When the potassium indium phosphide K6InP3 (P1, No. 1) is calculated with r2SCAN+rVV10, the mean Bader basin volume (K) is 24.1 Å³, the mean Bader basin volume (In) is 29.1 Å³ and the mean Bader basin volume (P) is 48.3 Å³. We ran DFT-r2SCAN on the Ag-Au-Ga compound Ag3Au3Ga2 (Cmcm, No. 63) and found that its mean Bader basin volume (Ag) is 17.4 Å³, its mean Bader basin volume (Au) is 20.9 Å³ and its mean Bader basin volume (Ga) is 13.8 Å³. We ran DFT-r2SCAN on the magnesium iridium silicide MgIr2Si2 (I4/mmm, No. 139) and found that its mean Bader basin volume (Mg) is 6.3 Å³, its mean Bader basin volume (Ir) is 24.1 Å³ and its mean Bader basin volume (Si) is 12.1 Å³. When the rubidium lanthanum titanium oxide RbLaTiO4 (P4/nmm, No. 129) is calculated with DFT-r2SCAN, the mean Bader basin volume (Rb) is 23.7 Å³, the mean Bader basin volume (La) is 17.9 Å³, the mean Bader basin volume (Ti) is 7.1 Å³ and the mean Bader basin volume (O) is 13.8 Å³. We ran DFT-r2SCAN on the Hf-Ti-Fe compound HfTiFe2 (P4/mmm, No. 123) and found that its mean Bader basin volume (Hf) is 13.2 Å³, its mean Bader basin volume (Ti) is 9.7 Å³ and its mean Bader basin volume (Fe) is 16.5 Å³. We ran r2SCAN+rVV10 on C18H15NO5 (Cc, No. 9) and found that its mean Bader basin volume (C) is 9.6 Å³, its mean Bader basin volume (H) is 6.5 Å³, its mean Bader basin volume (O) is 15.2 Å³ and its mean Bader basin volume (N) is 13.8 Å³. When the Pd-Cu-Zn compound PdCu3Zn (C2/m, No. 12) is calculated with DFT-r2SCAN, the mean Bader basin volume (Pd) is 16.2 Å³, the mean Bader basin volume (Cu) is 11.8 Å³ and the mean Bader basin volume (Zn) is 11.5 Å³. When BAsO3 (P2_1/c, No. 14) is calculated with r2SCAN+rVV10, the mean Bader basin volume (B) is 1.7 Å³, the mean Bader basin volume (As) is 15.4 Å³ and the mean Bader basin volume (O) is 15.1 Å³. We ran DFT-r2SCAN on the Mg-In-Ga compound Mg2InGa6 (Immm, No. 71) and found that its mean Bader basin volume (Mg) is 6.6 Å³, its mean Bader basin volume (In) is 24.8 Å³ and its mean Bader basin volume (Ga) is 23.5 Å³. When Li2HfO3 (C2/c) is calculated with DFT-r2SCAN, the mean Bader basin volume (Li) is 3.0 Å³, the mean Bader basin volume (Hf) is 9.7 Å³ and the mean Bader basin volume (O) is 14.6 Å³. We ran DFT-r2SCAN on rubidium germanide (I4_1/acd, No. 142) and found that its mean Bader basin volume (Rb) is 31.3 Å³ and its mean Bader basin volume (Ge) is 38.3 Å³. When MgZr2Rh3 (P4/mmm) is calculated with DFT-r2SCAN, the mean Bader basin volume (Mg) is 5.7 Å³, the mean Bader basin volume (Zr) is 13.0 Å³ and the mean Bader basin volume (Rh) is 23.3 Å³. We ran DFT-r2SCAN on CaPbHgO4 (P2/m) and found that its mean Bader basin volume (Ca) is 11.8 Å³, its mean Bader basin volume (Pb) is 14.0 Å³, its mean Bader basin volume (Hg) is 18.2 Å³ and its mean Bader basin volume (O) is 13.5 Å³. When the lithium platinum arsenide Li3Pt2As (I4_1/amd, No. 141) is calculated with DFT-r2SCAN, the mean Bader basin volume (Li) is 3.1 Å³, the mean Bader basin volume (Pt) is 25.4 Å³ and the mean Bader basin volume (As) is 20.7 Å³. When the Hf-Fe-Al compound Hf2FeAl3 (P6_3/mmc, No. 194) is calculated with DFT-r2SCAN, the mean Bader basin volume (Hf) is 16.5 Å³, the mean Bader basin volume (Fe) is 20.7 Å³ and the mean Bader basin volume (Al) is 15.0 Å³. When Fr2TlScBr6 (Fm-3m) is calculated with r2SCAN+rVV10, the mean Bader basin volume (Fr) is 47.3 Å³, the mean Bader basin volume (Tl) is 29.0 Å³, the mean Bader basin volume (Sc) is 10.2 Å³ and the mean Bader basin volume (Br) is 40.8 Å³.